DFT results

CaRuO3 [Pnma], (010) surface / RPBE / adsorption energy of H by RPBE: -0.69 eV / adsorption energy of CH3 by RPBE: 0.56 eV / adsorption energy of H less that of CH3 by RPBE: -1.25 eV
(1 1 0)-oriented Ga3IrSr surface [Cmcm, No. 63] / RPBE / adsorption energy of H by RPBE: -0.138 eV / adsorption energy of CO by RPBE: -0.91 eV / adsorption energy of H less that of CO by RPBE: 0.77 eV
(2 1 0)-oriented PdSe surface [P42/m, No. 84] / RPBE / adsorption energy of H by RPBE: 0.03 eV
Pd8CuAu2 [C2/m], (51-1) surface / RPBE / adsorption energy of H by RPBE: -0.46 eV / adsorption energy of S by RPBE: -1.382 eV / adsorption energy of H less that of S by RPBE: 0.92 eV
HoRh2 [Fd-3m], (311) surface / RPBE / adsorption energy of H by RPBE: -0.71 eV / adsorption energy of CO by RPBE: -2.349 eV / adsorption energy of H less that of CO by RPBE: 1.64 eV
(1 0 1)-oriented Ir3Ge surface [I4/mcm, No. 140] / RPBE / adsorption energy of H by RPBE: -0.42 eV / adsorption energy of OH by RPBE: 0.38 eV / adsorption energy of H less that of OH by RPBE: -0.80 eV
(0 1 0)-oriented Nb5Te surface [Cmmm, No. 65] / RPBE / adsorption energy of H by RPBE: -0.76 eV / adsorption energy of N by RPBE: -2.34 eV / adsorption energy of H less that of N by RPBE: 1.585 eV
(1 1 0)-oriented Heusler SnCuRh2 surface / RPBE / adsorption energy of H by RPBE: -0.49 eV / adsorption energy of CO by RPBE: -1.78 eV / adsorption energy of H less that of CO by RPBE: 1.29 eV
(10-14)-oriented MnWP2 surface [P63/mmc, No. 194] / RPBE / adsorption energy of H by RPBE: -0.58 eV / adsorption energy of Cl by RPBE: -1.24 eV / adsorption energy of H less that of Cl by RPBE: 0.66 eV
(0 0 1)-oriented V3Te2 surface [I4/mmm, No. 139] / RPBE / adsorption energy of H by RPBE: 0.64 eV
Ga3Se4 [P-43m], (100) surface / RPBE (remark: relaxed again to a volume 11% larger than its try's) / adsorption energy of H by RPBE: 0.70 eV / adsorption energy of OH by RPBE: 0.47 eV / adsorption energy of H less that of OH by RPBE: 0.22 eV
ZrMnFe [Amm2], (001) surface / RPBE / adsorption energy of H by RPBE: -0.807 eV
(1 0 3)-oriented Mn2ErGe2 surface [I4/mmm, No. 139] / RPBE / adsorption energy of H by RPBE: 0.089 eV / adsorption energy of CO by RPBE: -0.87 eV / adsorption energy of H less that of CO by RPBE: 0.96 eV
(0 0 1)-oriented Pt6Si5 surface [P21/m, No. 11], slab: large / RPBE / adsorption energy of H by RPBE: -0.428 eV
(3 0 1)-oriented Cu8As surface [I4/mmm, No. 139] / RPBE / adsorption energy of H by RPBE: -0.16 eV / adsorption energy of O by RPBE: 0.96 eV / adsorption energy of H less that of O by RPBE: -1.12 eV
(0 0 1)-oriented Pd3Ta2 surface [I4/mmm, No. 139] / RPBE / adsorption energy of H by RPBE: 0.024 eV / adsorption energy of CO by RPBE: -0.53 eV / adsorption energy of H less that of CO by RPBE: 0.56 eV
Pt5TaTi2 [Ibam, No. 72] / RPBE / adsorption energy of H by RPBE: -0.50 eV / adsorption energy of OH by RPBE: -1.551 eV / adsorption energy of H less that of OH by RPBE: 1.05 eV
Rh3AuZn4 [Pmmm] / RPBE / adsorption energy of H by RPBE: -0.49 eV / adsorption energy of OH by RPBE: 0.38 eV
(0001)-oriented Al2Ga2ZrC4 surface [P-3m1, No. 164] / RPBE / adsorption energy of H by RPBE: -0.15 eV
SnLa2Te [C2/c, No. 15] / RPBE / adsorption energy of H by RPBE: -0.03 eV
(1 1 1)-oriented In5Y3 surface [Cmcm, No. 63] / RPBE / adsorption energy of H by RPBE: -0.45 eV
α-ThSi2-type LaGe2 [I41/amd], (001) surface, slab: large / RPBE / adsorption energy of H by RPBE: -0.126 eV
Au3Zn [Cmce] / RPBE / adsorption energy of H by RPBE: 0.24 eV / adsorption energy of OH by RPBE: 0.53 eV / adsorption energy of H less that of OH by RPBE: -0.30 eV
(01-11)-oriented In3Pt2 surface [P-3m1, No. 164] / RPBE / adsorption energy of H by RPBE: 0.13 eV / adsorption energy of CH3 by RPBE: 0.93 eV / adsorption energy of H less that of CH3 by RPBE: -0.80 eV